Simulation summary

Within r2SCAN+rVV10, fcc Au(100) on monoclinic Al2O3(100) is found to have a shortest nearest-neighbor distance across the interface of 2.83 angstrom and an interfacial dipole energy of 0.953 eV. Within r2SCAN+rVV10 with HSE06 band edges, a cubic CdF2(110)/zinc-blende ZnTe(110) heterostructure is found to have a ΔE_v (CdF2 relative to ZnTe) of -4.80 eV and a ΔE_c (CdF2 relative to ZnTe) of -1.61 eV. cubic SrS(100) on cubic Y2O3(110) was studied in r2SCAN+rVV10, where its work of separation per unit area equals 0.768 J m-2, its shortest nearest-neighbor distance across the interface equals 2.49 angstrom and its interfacial dipole energy equals 0.420 eV. Within r2SCAN+rVV10, Fddd TiSi2(111) on P42/mnm ZnSb2O6(100), fit 2 (remark: this method failed a lab check: work of separation) is found to have a work of separation per unit area of 2.51 J m-2. Within r2SCAN meta-GGA, Na3CuTa4O12 (Pm) is found to have a minimal coincident interface area (MCIA) with Si(001) at 2% tolerance of 30 Å² and an ε_misfit on Si(001) (best simple lattice match) of 0.2 %. Within r2SCAN+rVV10 with HSE06 band edges, Fm-3m BaF2(110) on I-42d CuInTe2(110) is found to have a ΔE_v (BaF2 relative to CuInTe2) of -4.79 eV and a ΔE_c (BaF2 relative to CuInTe2) of 3.21 eV. Within r2SCAN+rVV10, 1L-WSe2/W(111) is found to have an unrelaxed W_sep of 1.25 J m-2, an interface distance d of 2.24 angstrom, a contact work function of 4.21 eV and a vacuum level with the sheet relative to that without it of -0.0526 eV. Within r2SCAN+rVV10 with HSE06 band edges, a tetragonal ScPO4(100)/cubic PbS(110) heterostructure is found to have a ΔE_v (ScPO4 relative to PbS) of -3.76 eV and a ΔE_c (ScPO4 relative to PbS) of 2.51 eV.